First-principles data

- LaBiGa2O6 (space group I-42m): DFT (PBE) formation energy per atom -2.0 eV/atom
- ZrAgSiAs (space group P4/nmm): SevenNet-l3i5 (machine-learned potential) elastic constant C<sub>44</sub> 35.78 GPa
- Heusler MnFe<sub>2</sub>Al (space group #225): DFT (PBEsol) (remark: not the ground state) volume 11 Å³ per atom
- PbZnSe<sub>2</sub> (space group #156): DFT (PBEsol) calculated VBM–CBM gap 0.7 eV